Simulation summary

compound; system; theory; remark; result
Ga2O3 in the amorphous phase; O atom (bonded to 3 Ga at 1.89 to 2.14 Å), no defects, quench #5; r2SCAN with semicore states; "such values missed their lab check; a learned potential made the glass"; ¹⁷O NMR quadrupolar coupling parameter C_Q 4.87 MHz
a-GaZnO (Ga:Zn = 1:1); "O atom (bonded to 2 Ga and 1 Zn; 3.86 Å from the defect) at an O vacancy holding one H (charge -1; as H on metal; the missing O was bonded to 2 Ga and 1 Zn; nearest metals Zn at 1.7 Å, Ga at 1.9 Å, Zn at 2.5 Å, Zn at 3.0 Å and Ga at 3.1 Å)"; LAK on r2SCAN geometries; "such values missed their lab check; a learned potential made the glass; metals trap two of the electrons; includes a lasting rearrangement of the glass"; ¹⁷O NMR quadrupolar coupling parameter C_Q 5.69 MHz
amorphous In-Ga-Zn-O (In:Ga:Zn = 2:1:2); "O atom (neighbours Ga at 1.84 Å (which has 4 O), Zn at 2.00 Å (4 O), Zn at 2.07 Å (3 O), Zn at 2.28 Å (4 O); 2.63 Å from the defect) at interstitial H (charge -1; as H on metal; nearest metals Zn at 1.7 Å, Zn at 1.7 Å, In at 3.2 Å, In at 3.2 Å and Zn at 3.5 Å)"; r2SCAN; "such values missed their lab check; a learned potential made the glass; usually not the lowest form at this charge"; "¹⁷O NMR quadrupolar coupling parameter C_Q 4.11 MHz; quadrupolar asymmetry 0.79"
a-GaZnO (Ga:Zn = 2:1); O atom (bonded to 2 Ga and 1 Zn at 1.85 to 1.92 Å), no defects, quench #8; r2SCAN with semicore states; "such values missed their lab check; a learned potential made the glass"; ¹⁷O NMR quadrupolar coupling parameter C_Q 5.00 MHz
a-InGaO (In:Ga = 2:1); "O atom (bonded to 4 In; 2.60 Å from the defect) at an O vacancy holding two H (charge +2; as one H on metal and a hydroxyl; the missing O was bonded to 4 In; nearest metals In at 2.1 Å, In at 2.2 Å, In at 2.5 Å, In at 2.6 Å and Ga at 3.6 Å)"; r2SCAN; "such values missed their lab check; a learned potential made the glass"; "¹⁷O NMR quadrupolar coupling parameter C_Q 3.85 MHz; quadrupolar asymmetry 0.48"
amorphous In-Ga-Zn-O (In:Ga:Zn = 10:1:1); "O atom (neighbours In at 2.11 Å (which has 5 O), In at 2.15 Å (6 O), In at 2.23 Å (4 O), In at 2.38 Å (6 O); 1.89 Å from the defect) at an O vacancy (charge 0; the missing O was bonded to 3 In; nearest metals In at 2.1 Å, In at 2.2 Å, In at 2.8 Å, In at 3.6 Å and In at 3.6 Å)"; HSE06 on r2SCAN geometries; "such values missed their lab check; a learned potential made the glass; it may ionize in a larger cell; includes a lasting rearrangement of the glass"; "¹⁷O NMR quadrupolar coupling parameter C_Q 2.60 MHz; quadrupolar asymmetry 0.79"
a-InZnO (In:Zn = 1:1); O atom (bonded to 2 In and 2 Zn at 1.95 to 2.35 Å), no defects, quench #6; r2SCAN with semicore states; "such values missed their lab check; a learned potential made the glass"; ¹⁷O NMR quadrupolar coupling parameter C_Q -1.64 MHz
amorphous In-Ga-Zn-O (In:Ga:Zn = 1:2:1); "O atom (of a hydroxyl; neighbours In at 2.17 Å (which has 6 O), In at 2.21 Å (6 O), In at 2.63 Å (5 O); H at 0.972 Å; 0.97 Å from the defect) at an O vacancy with two H 2.2 and 4.7 Å away (charge +2; as one H on metal and a hydroxyl; the missing O was bonded to 2 In, 1 Ga and 1 Zn; the metals nearest to the vacant site are Zn at 2.0 Å, Ga at 2.1 Å, In at 2.5 Å, In at 2.9 Å and Ga at 3.2 Å)"; LAK on r2SCAN geometries; "such values missed their lab check; a learned potential made the glass"; "¹⁷O NMR quadrupolar coupling parameter C_Q -6.36 MHz; quadrupolar asymmetry 0.21"
a-InZnO (In:Zn = 2:1); "O atom (bonded to 4 In; 3.77 Å from the defect) at an O vacancy (charge +2; the missing O was bonded to 3 In; nearest metals In at 2.1 Å, In at 2.5 Å, In at 2.8 Å, Zn at 3.0 Å and Zn at 3.3 Å)"; LAK on r2SCAN geometries; "such values missed their lab check; a learned potential made the glass; includes a lasting rearrangement of the glass"; ¹⁷O NMR quadrupolar coupling parameter C_Q 2.86 MHz
amorphous In-Ga-Zn-O (In:Ga:Zn = 1:4:1); "O atom (bonded to 2 In and 2 Ga; 3.41 Å from the defect) at interstitial H (charge -1; as a hydroxyl; nearest metals Zn at 2.3 Å, Ga at 2.3 Å, In at 2.5 Å, Ga at 2.8 Å and Ga at 3.0 Å)"; r2SCAN; "such values missed their lab check; a learned potential made the glass; metals trap two of the electrons, and in HSE06 such forms are almost never as stable as charge +1"; "¹⁷O NMR quadrupolar coupling parameter C_Q 3.89 MHz; quadrupolar asymmetry 0.53"
amorphous In-Ga-Zn-O (In:Ga:Zn = 2:3:1); "O atom (bonded to 2 In, 1 Ga and 1 Zn; 3.79 Å from the defect) at interstitial H (charge -1; as H on metal; nearest metals Ga at 1.9 Å, In at 1.9 Å, Ga at 3.0 Å, Ga at 3.2 Å and Ga at 3.3 Å)"; r2SCAN; "such values missed their lab check; a learned potential made the glass; usually not the lowest form at this charge"; "¹⁷O NMR quadrupolar coupling parameter C_Q 1.57 MHz; quadrupolar asymmetry 0.43"
a-InGaZnO4 obtained at a quenching rate of 3 K ps⁻¹; "O atom (bonded to 1 In and 3 Zn; 3.89 Å from the defect) at an O vacancy holding two H (charge +2; as one H on metal and a hydroxyl; the missing O was bonded to 2 In and 2 Zn; nearest metals In at 2.1 Å, In at 2.1 Å, Zn at 2.2 Å, Zn at 2.5 Å and Ga at 3.4 Å)"; r2SCAN; "such values missed their lab check; a learned potential made the glass"; "¹⁷O NMR quadrupolar coupling parameter C_Q -2.89 MHz; quadrupolar asymmetry 0.56"
a-InGaO (In:Ga = 1:1); "O atom (bonded to 2 In and 1 Ga; 3.09 Å from the defect) at an O vacancy (charge 0; the missing O was bonded to 3 In and 1 Ga; nearest metals Ga at 1.6 Å, In at 2.1 Å, In at 2.6 Å, In at 2.6 Å and Ga at 3.6 Å)"; HSE06 on r2SCAN geometries; "such values missed their lab check; a learned potential made the glass"; ¹⁷O NMR quadrupolar coupling parameter C_Q 5.42 MHz
amorphous In-Zn oxide (In:Zn = 1:5); "O atom (bonded to 1 In and 3 Zn; 3.88 Å from the defect) (the lower in coupling of 2 such) at interstitial H (charge +1; as a hydroxyl; nearest metals Zn at 2.3 Å, Zn at 2.4 Å, Zn at 2.8 Å, Zn at 2.8 Å and Zn at 2.8 Å)"; r2SCAN; "such values missed their lab check; a learned potential made the glass"; "¹⁷O NMR quadrupolar coupling parameter C_Q -3.28 MHz; quadrupolar asymmetry 0.76"
amorphous In-Ga-Zn oxide (In:Ga:Zn = 1:3:2); "O atom (bonded to 3 Ga; 3.36 Å from the defect) at an O vacancy (charge +2; the missing O was bonded to 2 Ga; nearest metals Ga at 1.6 Å, Ga at 2.7 Å, Zn at 2.8 Å, Ga at 3.1 Å and In at 3.5 Å)"; r2SCAN; "such values missed their lab check; a learned potential made the glass; includes a lasting rearrangement of the glass"; "¹⁷O NMR quadrupolar coupling parameter C_Q 6.50 MHz; quadrupolar asymmetry 0.41"
amorphous In-Ga-Zn-O (In:Ga:Zn = 2:1:3); "O atom (neighbours Zn at 1.99 Å (which has 4 O), Zn at 2.00 Å (4 O), In at 2.33 Å (6 O), In at 2.42 Å (6 O), In at 2.58 Å (6 O); 2.69 Å from the defect) at an O vacancy holding one H (charge -1; as H on metal; the missing O was bonded to 1 In and 3 Zn; nearest metals Zn at 2.0 Å, Zn at 2.2 Å, In at 2.2 Å, Zn at 2.4 Å and Zn at 3.2 Å)"; HSE06 on r2SCAN geometries; "such values missed their lab check; a learned potential made the glass; it may ionize in a larger cell; metals trap two of the electrons, and in HSE06 such forms are almost never as stable as charge +1; the sign means little, as η is near 1"; "¹⁷O NMR quadrupolar coupling parameter C_Q 1.97 MHz; quadrupolar asymmetry 0.97"